First-principles data

| Crystal | Symmetry | System | Functional | Result |
|---|---|---|---|---|
| HfCu₂P₂ (hafnium copper phosphide) | P3̄m1, no. 164 | (0001) face | r2SCAN meta-GGA | workfunction 4.40 eV |
| BaMg2Ga2N4 | P4/m | - | r2SCAN meta-GGA | rigidity modulus 78 GPa; elastic modulus 195 GPa |
| Rb2Pb2O3 | I213 | - | r2SCAN+rVV10 | ρ_calc 6.46 g/cm3; formation energy with respect to competing phases -55 meV per atom; atomization energy per atom 3.74 eV/atom |
| SrSCl | Cmce | - | r2SCAN+U ΔSCF, scaled to measurement | est. first 4f-to-5d transition energy of Ce(III) in absorption 2.87 eV |